DFT results

1. YNi2B2 (space group C2/c): DFT-r2SCAN elastic constant (C46) -18.7 GPa
2. CrMnCuAu (space group I-4m2): DFT-r2SCAN quadrupole coupling size (Mn) 12.9 MHz, highest NQR line (Mn) 3.87 MHz, field gradient Vzz (Cu) -1.93 ×10²¹ V/m², field gradient's asymmetry (Cu) 0.00, quadrupole coupling size (Cu) 10.3 MHz, highest NQR line (Cu) 5.14 MHz
3. thorium digermanide (space group Cmcm): DFT-r2SCAN wavelength (dip in reflectance) 400 nm, reflectance (dip in reflectance) 47 %
4. KLaPuBr6 (space group P-31c): r2SCAN+U electrons per atom (filled shells, K 3p) 6.0, band centre from the valence band top (filled shells, K 3p) -15.61 eV, electrons per atom (filled shells, La 5d) 1.5, electrons per atom (filled shells, La 4f) 0.2, band centre from the valence band top (filled shells, La 4f) -4.01 eV, electrons per atom (filled shells, Pu 6d) 1.2
5. BaIn2Bi (space group Cmcm): r2SCAN+rVV10 states at the Fermi level per eV per atom of its element (Ba 5d) 0.27, states at the Fermi level per eV per atom of its element (In 5s) 0.087, states at the Fermi level per eV per atom of its element (In 5p) 0.29, states at the Fermi level per eV per atom of its element (Bi 6s) 0.057, states at the Fermi level per eV per atom of its element (Bi 6p) 0.40
6. C9H6N2S (space group P-1): r2SCAN+rVV10 shifted to the HSE06 gap refractive index at 589 nm (at 40° from a) 1.59, refractive index at 589 nm (at 41° from b) 2.03, refractive index at 589 nm (along c) 2.93
7. LaSc4In5 (space group P4/mmm): DFT-r2SCAN unscreened plasma energy of free electrons 2.84 eV, least unscreened plasma energy over polarisations 1.88 eV, lowest plasmon 12.36 eV, plasmonic quality −ε1/ε2 at 633 nm 0.12, sunlight absorbed by an opaque piece 41 %, daylight through a 10 nm film 24 %
8. Hf3TiCr8 (space group P3m1): DFT-r2SCAN field gradient Vzz (Ti) 0.37 ×10²¹ V/m², field gradient's asymmetry (Ti) 0.37, quadrupole coupling size (Ti) 2.20 MHz, highest NQR line (Ti) 0.466 MHz
9. Ba8SrB6N12 (space group Pm-3m): DFT-r2SCAN field gradient Vzz (Ba) -8.85 ×10²¹ V/m², field gradient's asymmetry (Ba) 0.00, quadrupole coupling size (Ba) 50.5 MHz, highest NQR line (Ba) 25.2 MHz, field gradient Vzz (Sr) 0.00 ×10²¹ V/m²
10. Gd2GeB2O8 (space group Pbcn): r2SCAN shifted to the HSE06 gap onset of direct absorption at 1 per μm 6.70 eV, calculated onset above band gap 0.03 eV, onset of direct absorption at 10 per μm 6.85 eV, direct absorption at 589 nm 0.00 per μm, efficiency of an ideal solar cell 0.5 μm thick by direct absorption 0.0 %
11. ZrIr4Ga3 (space group P4/mmm): DFT-r2SCAN volume 14.8 Å³ per atom
12. K2LiZnF6 (space group Fm-3m): DFT-r2SCAN interband ε2 (3 eV) 1.7, interband ε2 (5 eV) 0.00